With ωB97X-D3(BJ), we obtain for the transition state for the gas-phase protolysis reaction SiHI2NH2 + NH3 → SiI2(NH2)2 + H2 (S = 0 pathway) an absolute frequency of the imaginary mode of 1508 cm-1, a Si–H bond length (additional bond between the reactants) of 1.86 Å, a Si-H MBO (additional reactant–reactant bond) of 0.20 and a Hirshfeld charge of the first reactant fragment of -0.17 e.
Calculations on the transition state of the gas-phase oxidative addition Rh(EtCp) + HI → RhH(EtCp)I (S = 1 pathway) with ωB97X-D3(BJ) yield an absolute frequency of the imaginary mode of 519 cm-1, a Hirshfeld charge of the first reactant fragment of -0.15 e and a net spin population (α − β) on the first reactant moiety of 1.89.
Calculations on the transition state for the oxidative addition reaction Pt(CH3)2(CO) + CH3OH → PtH(CH3O)(CH3)2(CO) in the gas phase (S = 0 pathway) with ωB97X-D3(BJ) yield an absolute frequency of the imaginary mode of 817 cm-1 and a Hirshfeld charge of the first reactant fragment of 0.21 e.
With ωB97X-D3(BJ), we obtain for the transition state of the gas-phase silylation SiF4 + Si2Cl6 → SiCl3SiF3 + SiCl3F (singlet path) an absolute frequency of the imaginary mode of 203 cm-1, a d(Si–Si) of the additional bond between the reactants of 2.97 Å, a Mayer bond index of the additional Si–Si bond between the reactant fragments of 0.15 and a Hirshfeld charge of the first reactant fragment of 0.03 e.